Q: What does r2SCAN meta-GGA give for Ba3Ag2Ga2 (C2/m)?
A: The silver electric field gradient (V_zz) is -10.8 ×10²¹ V/m², the Ag quadrupolar asymmetry parameter η_Q is 0.36, the gallium electric field gradient (V_zz) is -4.71 ×10²¹ V/m², the Ga quadrupolar asymmetry parameter η_Q is 0.78, the Ga quadrupolar coupling magnitude is 19.5 MHz and the highest Ga NQR frequency is 10.7 MHz.

Task: estimate the r2SCAN meta-GGA result for CaMg3In4 (P4/mmm, no. 123).
Answer: calcium electric field gradient (V_zz) -0.23 ×10²¹ V/m², Ca quadrupolar asymmetry parameter η_Q 0.00, Ca quadrupolar coupling magnitude 0.228 MHz, highest Ca NQR frequency 0.049 MHz, indium electric field gradient (V_zz) 2.29 ×10²¹ V/m² and In quadrupolar asymmetry parameter η_Q 0.54

Q: What does r2SCAN meta-GGA give for LaCuO3 (Pnma, no. 62)?
A: The lanthanum electric field gradient (V_zz) is -6.95 ×10²¹ V/m², the La quadrupolar asymmetry parameter η_Q is 0.72, the La quadrupolar coupling magnitude is 34.6 MHz, the highest La NQR frequency is 7.01 MHz, the copper electric field gradient (V_zz) is -0.26 ×10²¹ V/m² and the Cu quadrupolar asymmetry parameter η_Q is 0.68.

Q: What does r2SCAN meta-GGA give for Ba2BiCu2S5 (C2/m, no. 12)?
A: The barium electric field gradient (V_zz) is -3.55 ×10²¹ V/m², the Ba quadrupolar asymmetry parameter η_Q is 0.01, the Ba quadrupolar coupling magnitude is 20.3 MHz, the highest Ba NQR frequency is 10.1 MHz, the bismuth electric field gradient (V_zz) is 3.72 ×10²¹ V/m² and the Bi quadrupolar asymmetry parameter η_Q is 0.55.

Q: What does r2SCAN meta-GGA give for FePd9Ga2 (P4/mmm)?
A: The iron electric field gradient (V_zz) is 0.08 ×10²¹ V/m², the Fe quadrupolar asymmetry parameter η_Q is 0.00, the gallium electric field gradient (V_zz) is -0.06 ×10²¹ V/m², the Ga quadrupolar asymmetry parameter η_Q is 0.00, the Ga quadrupolar coupling magnitude is 0.253 MHz and the highest Ga NQR frequency is 0.126 MHz.

Task: estimate the r2SCAN+U result for Na2CuCrF7 (Pnma).
Answer: copper electric field gradient (V_zz) -25.9 ×10²¹ V/m², Cu quadrupolar asymmetry parameter η_Q 0.56, Cu quadrupolar coupling magnitude 138 MHz, highest Cu NQR frequency 72.5 MHz, chromium electric field gradient (V_zz) 1.40 ×10²¹ V/m² and Cr quadrupolar asymmetry parameter η_Q 0.39

Q: What does r2SCAN+rVV10 give for K3Tm3NpS8 (R-3m, no. 166)?
A: The potassium electric field gradient (V_zz) is -1.88 ×10²¹ V/m², the K quadrupolar asymmetry parameter η_Q is 0.45, the K quadrupolar coupling magnitude is 2.74 MHz and the highest K NQR frequency is 1.41 MHz.

Q: What does r2SCAN+U give for Mg14NiVO16 (P4/mmm, no. 123)?
A: The nickel electric field gradient (V_zz) is 0.45 ×10²¹ V/m², the Ni quadrupolar asymmetry parameter η_Q is 0.00, the Ni quadrupolar coupling magnitude is 1.76 MHz, the highest Ni NQR frequency is 0.878 MHz, the vanadium electric field gradient (V_zz) is -0.98 ×10²¹ V/m² and the V quadrupolar asymmetry parameter η_Q is 0.00.

Task: estimate the r2SCAN+rVV10 result for Sn2SbTe4 (Cmmm, no. 65).
Answer: tin electric field gradient (V_zz) -3.54 ×10²¹ V/m², Sn quadrupolar asymmetry parameter η_Q 0.09, antimony electric field gradient (V_zz) 2.78 ×10²¹ V/m², Sb quadrupolar asymmetry parameter η_Q 0.96, Sb quadrupolar coupling magnitude 36.5 MHz and highest Sb NQR frequency 9.73 MHz

Task: estimate the r2SCAN meta-GGA result for La2MnAuC (P4/mmm).
Answer: lanthanum electric field gradient (V_zz) -29.9 ×10²¹ V/m², La quadrupolar asymmetry parameter η_Q 0.00, La quadrupolar coupling magnitude 149 MHz, highest La NQR frequency 31.9 MHz, manganese electric field gradient (V_zz) -19.5 ×10²¹ V/m² and Mn quadrupolar asymmetry parameter η_Q 0.00

Task: estimate the r2SCAN+U result for Ag3CoPd3O8 (C2/m, no. 12).
Answer: cobalt electric field gradient (V_zz) -0.51 ×10²¹ V/m², Co quadrupolar asymmetry parameter η_Q 0.18, Co quadrupolar coupling magnitude 5.23 MHz and highest Co NQR frequency 1.12 MHz

Task: estimate the r2SCAN meta-GGA result for Mg8Mn (I4/mmm, no. 139).
Answer: manganese electric field gradient (V_zz) -0.02 ×10²¹ V/m²

Q: What does r2SCAN meta-GGA give for Cs3In(SO4)3 (R3c, no. 161)?
A: The cesium electric field gradient (V_zz) is 5.23 ×10²¹ V/m², the Cs quadrupolar asymmetry parameter η_Q is 0.96, the Cs quadrupolar coupling magnitude is 0.433 MHz, the highest Cs NQR frequency is 0.084 MHz, the indium electric field gradient (V_zz) is -0.30 ×10²¹ V/m² and the In quadrupolar asymmetry parameter η_Q is 0.00.

Task: estimate the r2SCAN meta-GGA result for PbMgTeO6 (P-31c, no. 163).
Answer: tellurium electric field gradient (V_zz) 1.71 ×10²¹ V/m², Te quadrupolar asymmetry parameter η_Q 0.00, oxygen electric field gradient (V_zz) 13.2 ×10²¹ V/m², O quadrupolar asymmetry parameter η_Q 0.75, O quadrupolar coupling magnitude 8.16 MHz and highest O NQR frequency 2.25 MHz

Q: What does r2SCAN meta-GGA give for Ba2ZrTiS6 (R-3m, no. 166)?
A: The zirconium electric field gradient (V_zz) is -2.63 ×10²¹ V/m², the Zr quadrupolar asymmetry parameter η_Q is 0.00, the Zr quadrupolar coupling magnitude is 11.2 MHz and the highest Zr NQR frequency is 3.35 MHz.

Task: estimate the r2SCAN meta-GGA result for Ba3Pb2(BO3)3Br (C2221, no. 20).
Answer: lead electric field gradient (V_zz) -22.5 ×10²¹ V/m², Pb quadrupolar asymmetry parameter η_Q 0.51, bromine electric field gradient (V_zz) 3.06 ×10²¹ V/m², Br quadrupolar asymmetry parameter η_Q 0.75, Br quadrupolar coupling magnitude 22.9 MHz and highest Br NQR frequency 12.5 MHz